Calculated properties

Task: estimate the r²SCAN result for CaFe2O4-type magnesium aluminate.
Answer: first-step gravimetric water uptake from ice, relative to the starting solid 25.3 %

Task: estimate the r²SCAN result for tricalcium aluminate (Ca3Al2O6) in I4/mmm.
Answer: first-step gravimetric water uptake from ice, relative to the starting solid 17.8 %

Q: What does r²SCAN give for Ca2 O8 Zr3 in C2/m?
A: The first-step gravimetric water uptake from ice, relative to the starting solid is 4.3 %.

Task: estimate the r²SCAN result for Ga2 O7 Si2 in P21/c.
Answer: first-step gravimetric water uptake from ice, relative to the starting solid 5.9 %